DFT (PBEsol) predicts that BaAuIn in P-6m2 has an enthalpy of formation of -0.6 eV atom⁻¹.
r²SCAN+SOC gives Al2CuPt in Cmme an enthalpy of formation of -0.6 eV atom⁻¹.
r²SCAN+rVV10 predicts that AgNi4Sn in F-43m has an enthalpy of formation of 0.1 eV atom⁻¹.
hybrid DFT (HSE06) gives Al5CuZr in P4/mmm an enthalpy of formation of -0.3 eV atom⁻¹.
hybrid DFT (HSE06) gives GaInCuAuSe4 in I-4 an enthalpy of formation of -0.5 eV atom⁻¹.
hybrid DFT (HSE06) predicts that Bi4Zr4Cd3Zn in I4mm has an enthalpy of formation of -0.3 eV atom⁻¹.
r²SCAN+SOC gives Hg4Cd2STe5 in P3m1 an enthalpy of formation of -0.3 eV atom⁻¹.
LAK gives CoPtSi2 in Pmn21 (remark: doubtful: it includes the strain energy of another functional's geometry) an enthalpy of formation of -0.4 eV atom⁻¹.
SCAN predicts that HfYB4 in P6/mmm (1 + 1 superlattice) has an enthalpy of formation of -0.8 eV atom⁻¹.
r²SCAN+D3(BJ) gives BiLi2SbO4 in P2/m an enthalpy of formation of -1.3 eV atom⁻¹.
optB88-vdW predicts that GaSc2YN4 in Pmm2 (remark: doubtful: it includes the strain energy of another functional's geometry) has an enthalpy of formation of -1.5 eV atom⁻¹.
MACE-MPA-0+D3(BJ) (machine-learned potential) gives Bi2Sr3Se6 in R-3m an enthalpy of formation of -1.4 eV atom⁻¹.
DFT (PBEsol) gives Sc2CrMn2Fe in C2/m (remark: doubtful) an enthalpy of formation of -0.1 eV atom⁻¹.
BEEF-vdW gives ZnPrLaCa in I4/mmm an enthalpy of formation of -0.1 eV atom⁻¹.
rVV10 predicts that RbKNaP in P63mc has an enthalpy of formation of -0.3 eV atom⁻¹.
SevenNet-0+D3(BJ) (machine-learned potential) gives GaSeI in P21/m an enthalpy of formation of -0.7 eV atom⁻¹.
hybrid DFT (HSE06) predicts that CuSr2LiSb2 in P-6m2 (remark: doubtful: it includes the strain energy of another functional's geometry) has an enthalpy of formation of -1.0 eV atom⁻¹.
revTPSS gives Al2MoTi3 in P-3m1 (remark: doubtful: it includes the strain energy of another functional's geometry) an enthalpy of formation of -0.4 eV atom⁻¹.
DFT (r2SCAN) gives ZnAu2Ag3 in P4/mmm an enthalpy of formation of 0.0 eV atom⁻¹.
MS1 gives AlNb in Cmmm an enthalpy of formation of -0.3 eV atom⁻¹.
PBEsol+D3(BJ) gives Ag2SrBaP2 in P-3m1 an enthalpy of formation of -0.8 eV atom⁻¹.
MACE-MPA-0 (machine-learned potential) predicts that PtSnO4 in Cmmm has an enthalpy of formation of -1.2 eV atom⁻¹.
RPA@r²SCAN predicts that Cu2Ta in I4/mmm has an enthalpy of formation of 0.1 eV atom⁻¹.
DFT (PBEsol) predicts that Zn5Cd2O7 in R3m has an enthalpy of formation of -1.3 eV atom⁻¹.
PET-OMat-S+D3(BJ) (machine-learned potential) gives AlLuBr5Cl in P1 an enthalpy of formation of -1.8 eV atom⁻¹.
r²SCAN+SOC predicts that CuAlBaAs2 in I-4m2 has an enthalpy of formation of -0.8 eV atom⁻¹.
DFT-LDA gives Al3MoZr4 in I4/mmm (remark: doubtful: it includes the strain energy of another functional's geometry) an enthalpy of formation of -0.3 eV atom⁻¹.
MACE-MPA-0 (machine-learned potential) gives HfTa3Pd2Si4 in Cm an enthalpy of formation of -0.6 eV atom⁻¹.
hybrid DFT (HSE06) predicts that Ga3AlIn3SbAs6 in Cm has an enthalpy of formation of -0.4 eV atom⁻¹.
DFT (r2SCAN) gives InCdPTe in R3m an enthalpy of formation of -0.4 eV atom⁻¹.
DFT-LDA predicts that SnWS4 in P-6m2 (remark: doubtful: it includes the strain energy of another functional's geometry) has an enthalpy of formation of -0.5 eV atom⁻¹.
MACE-MPA-0 (machine-learned potential) gives Pt4Ru2Sc5Zr in I4/mmm an enthalpy of formation of -1.0 eV atom⁻¹.